hydroxylated monoclinic HfO2(-111), with 2.3 terminal OH and 2.3 bridging OH per nm², reaction O-H* + Ru(EtCp)(dmpd) → O-Ru(EtCp)* + Hdmpd (first ligand exchange; dmpd = 2,4-dimethylpentadienyl), 1.31 nm² cell by rev-vdW-DF2//r²SCAN+rVV10 (remark: r2SCAN+rVV10 missed its lab check on barriers; the saddle may be that of another motion) → activation energy from the adsorbed state 1.27 eV, apparent activation energy (TS relative to the separated reactants) 0.40 eV, reverse barrier from the adsorbed products 0.74 eV, effective energy barrier including the desorption step (largest climb from any state to any later state) 2.12 eV
Si0.5Ge0.5(100)(2×1) with one H per dimer atom, etch step (*Si)2(*SiH)GeF + HF(g) + H2O(g) → (*Si)(*SiH)GeF2 + *SiH + H2O(g) (HF breaking the Ge-Si back bond, with H2O as the proton's relay), reactant-state bonds at one Ge centre: r(Ge–F) = 1.76 Å, r(Ge–Si) = 2.40/2.41/2.45 Å, cell area = 1.22 nm² by RPBE//r²SCAN+rVV10 (remark: r2SCAN+rVV10 missed its lab check on barriers; one random arrangement of the alloy; other bonds change too) → activation energy from the adsorbed state 1.95 eV, energy of the transition state relative to the isolated reactants 1.57 eV, reverse barrier from the adsorbed products 1.30 eV
non-crystalline SiO2 with 4.1 surface OH groups per square nanometer, reaction benzotriazole → C6H4N3* + H* (by N-H scission, opening one of the surface's Si-O bonds), 1.45 nm² supercell by ωB97M-V//r²SCAN+rVV10 (remark: r2SCAN+rVV10 missed its lab check on barriers; one patch of a glass that a learned potential made; the slab has a lower form) → activation barrier from the adsorbed state 2.00 eV, apparent barrier (transition state vs. separated reactants) 0.57 eV
bare TaC(100), etch step HBr(g) → Br (on 1 Ta) + H (on 1 C) (HBr breaking its H-Br bond), 1.29 nm² cell by r²SCAN+rVV10 (remark: not checked against measurements; no saddle was found) → activation energy from the initial state 0.00 eV